Computed values

thermal ALD of HfSi on Si-terminated HfSi(210) (axes b < c < a) from Hf(CH3O)(MeCp)2(CH3), then SiH4, doses: 10 Pa for 2 s then 100 Pa for 10 s, with 5 s purges by a mean-field microkinetic model on rev-vdW-DF2 (worse than guessing on published processes) (remark: this model missed its lab check; the model has no sink for the precursor's carbon, so any that stays limits growth; no growth of HfSi, with solid SiC favoured; that may be false, as this functional puts deposition too far uphill) -> net Hf growth per cycle (400 °C) 0.00 atoms/nm², net Si growth per cycle (400 °C) 0.00 atoms/nm²
thermal ALD of HfN on Hf/N-terminated HfN(100) from HfCpCl3, then NH3, then H2, doses: 10 Pa for 2 s then 100 Pa for 10 s then 100 Pa for 10 s, with 5 s purges by a mean-field microkinetic model on rev-vdW-DF2 (worse than guessing on published processes) (remark: this model missed its lab check; the model lacks some of a nitride's states, so a lack of growth may be false; growth from the precursor alone may be false; the model has no sink for the precursor's carbon, so any that stays limits growth; no growth of HfN; that may be false, as this functional puts deposition too far uphill) -> net Hf growth per cycle (100 °C) 0.00 atoms/nm², net N growth per cycle (100 °C) 0.011 atoms/nm², net Hf growth per cycle (200 °C) 0.00 atoms/nm², net N growth per cycle (200 °C) 0.00 atoms/nm², net Hf growth per cycle (300 °C) 0.00 atoms/nm², net N growth per cycle (300 °C) 0.00 atoms/nm²